Calculated properties

[r²SCAN] MgAg2Sb in P4/mmm: closest Ag–Ag contact distance = 3.00 Å, nearest-neighbour bond length d(Mg–Sb) = 3.00 Å
[r²SCAN] Ta4Ni2C in Fd-3m: nearest-neighbour bond length d(Ta–C) = 2.16 Å, nearest-neighbour bond length d(Ta–Ni) = 2.49 Å
[r²SCAN] Y5Ru2Sn in I4/mcm: nearest-neighbour bond length d(Y–Ru) = 2.85 Å, nearest-neighbour bond length d(Y–Sn) = 3.30 Å
[r²SCAN] Nb6PtAg in Pm-3: closest Nb–Nb contact distance = 2.55 Å, nearest-neighbour bond length d(Nb–Pt) = 2.89 Å, nearest-neighbour bond length d(Nb–Ag) = 2.92 Å
[r²SCAN] Ca3LaPt8 in R3m: closest Pt–Pt contact distance = 2.71 Å, nearest-neighbour bond length d(Ca–Pt) = 3.11 Å, nearest-neighbour bond length d(La–Pt) = 3.19 Å
[r2SCAN+rVV10] BaCuSe2 in P4/nmm: nearest-neighbour bond length d(Cu–Se) = 2.39 Å, nearest-neighbour bond length d(Ba–Se) = 3.24 Å
[r²SCAN] MgNbPt2 in P4/mmm: nearest-neighbour bond length d(Mg–Pt) = 2.77 Å, nearest-neighbour bond length d(Nb–Pt) = 2.82 Å
[r2SCAN+U] NaCuF3 in P2_1/c: nearest-neighbour bond length d(Cu–F) = 1.87 Å, nearest-neighbour bond length d(Na–F) = 2.25 Å